First-principles data

We ran r2SCAN on the point defect C_N^{×} in CNNbZr (space group R3m) (28-atom cell, from the pure elements) and found that its defect formation energy is 1.4 eV. When the point defect Te_i^{×} in Se3TeW2 (space group P-3m1) (36-atom cell, from the pure elements) is calculated with r²SCAN+rVV10 (remark: doubtful: it includes the strain energy of another functional's geometry), the defect formation energy is 1.9 eV. We ran PET-OMat-S (machine-learned potential) on the point defect Cd_i^{×} in cubic rubidium cadmium fluoride (40-atom cell, from the pure elements) and found that its defect formation energy is 2.8 eV. We ran LDA on the point defect Vac_Ti^{×} in N2TaTi (space group P-3m1) (36-atom cell, from the pure elements) (remark: doubtful: it includes the strain energy of another functional's geometry) and found that its defect formation energy is 3.8 eV. We ran rVV10 on a neutral Se vacancy (site 2 of 4) in TiSnSe4 (space group P3m1) (24-atom cell, from the pure elements) (remark: doubtful) and found that its defect formation energy is 1.0 eV. We ran SevenNet-0 (machine-learned potential) on a neutral Se-on-S antisite in Zn2SSe (space group R3m) (28-atom cell, from the pure elements) and found that its defect formation energy is 0.2 eV. When the point defect Vac_O^{×} (4-fold site) in HgO2Zn (space group P3m1) (36-atom cell, from the pure elements) is calculated with r2SCAN, the defect formation energy is 2.5 eV. We ran LDA on a neutral O vacancy (next to 1 Sb and 2 V) in SbVO4 (space group I-4m2) (24-atom cell, from the pure elements) (remark: doubtful: it includes the strain energy of another functional's geometry) and found that its defect formation energy is 2.9 eV. We ran PET-OMAD-S (machine-learned potential) on the point defect Vac_Mo^{×} in MoSi6W2 (space group C222) (36-atom cell, from the pure elements) and found that its defect formation energy is 3.0 eV. When the point defect Al_B^{×} (site 2 of 2) in Al2B3GaN3P3 (space group P31m) (36-atom cell, from the pure elements) is calculated with PET-OMat-S+D3(BJ) (machine-learned potential), the defect formation energy is -0.5 eV. When the point defect Pd_Ni^{×} in NiPdSi4 (space group R-3m) (24-atom cell, from the pure elements) is calculated with PET-OMat-S (machine-learned potential) (remark: doubtful: it relaxed to a cell whose proportions differ from the given one's by over 8%), the defect formation energy is 0.5 eV. We ran MACE-MPA-0 (machine-learned potential) on a neutral In vacancy in InAlN2 (space group P3m1) (36-atom cell, from the pure elements) and found that its defect formation energy is 4.9 eV.